(0 0 1) NbAu2 surface (I4/mmm), 18.1-Å-thick slab | PBEsol | work function: 4.54 eV
(1 1 0) TiRuRhZn surface (F-43m), 10.6-Å-thick slab | PBEsol | work function: 4.66 eV
(1 1 0) Mn2FeAs surface (F-43m), 4.0-Å-thick slab | HSE06 (remark: doubtful) | work function: 3.90 eV
SrAgCu, (11-20)-oriented film, around 11 angstroms thick, outermost silver swapped out for cadmium | BLYP | work function: 2.43 eV
(1 0 0) WCoPt2 surface (I4/mmm), 7.5-Å-thick slab | PBEsol | work function: 5.33 eV
(0 1 0) Mg8Au3Sn2 surface (Cmmm), 13.7-Å-thick slab | PBEsol | work function: 4.40 eV
(1 1 0) Ca2YZn3 surface (P4/mmm), 5.0-Å-thick slab | LDA | work function: 3.13 eV
HfNb2N (P4/nmm), (100) surface, 8.1 Å film | HSE06 | work function: 3.35 eV
(11-20) Ru3RhPt2 surface (P3m1), 8.1-Å-thick slab | MVS | work function: 4.64 eV
(1 1 0) Ir4Ni5 surface (I4/mmm), 11.0-Å-thick slab | LDA | work function: 5.03 eV
Ag3Cu, (0001)-oriented film, around 9 angstroms thick, outermost silver swapped out for magnesium | HSE06 (remark: doubtful) | work function: 4.15 eV
(1 1 0) PtAu4Ag4 surface (I4/mmm), 12.1-Å-thick slab | r²SCAN | work function: 4.72 eV
(1 0 0) Hf3CoGa3 surface (C2/m), 9.3-Å-thick slab | r²SCAN | work function: 3.88 eV
(10-10) ZrAuIn surface (P-62m), 12.4-Å-thick slab | LDA | work function: 3.82 eV
Ta2Mo3 (P4/mmm), (110) surface, 4.5 Å film | LDA | work function: 4.50 eV
(1 1 0) TiCoAgAl surface (P4mm), 4.0-Å-thick slab | PBEsol | work function: 4.34 eV
SrNi2Ge (R-3m), (11-20) surface, 6.1 Å film | HISS | work function: 3.12 eV
V7W2Mo2 (C2/m), (100) surface, 10.8 Å film | HSE06 | work function: 3.42 eV
(1 0 0) SrPd2P4 surface (I4/mmm), 3.4-Å-thick slab | LDA | work function: 4.92 eV
rutile VO2 (P42/mnm), (101) surface, 11.9 Å film | PBEsol | work function: 4.91 eV [measured: VO2 (P21/c): work function 4.81 eV]
(1 1 0) LiZrPtGa surface (F-43m), 4.4-Å-thick slab | r2SCAN+rVV10 | work function: 3.29 eV
YB6 (yttrium hexaboride) (Pm-3m), (1 1 0) surface, 14.4-Å-thick slab | r2SCAN+SOC | work function: 5.19 eV [measured: YB6 (Pm-3m): work function 2.22 eV (Richardson work function, thermionic emission)]
(1 0 0) Hf4AlP surface (I422), 13.1-Å-thick slab | LDA | work function: 2.99 eV
(1 1 0) Y3Te2Se surface (I4/mmm), 8.9-Å-thick slab | r2SCAN+SOC | work function: 2.59 eV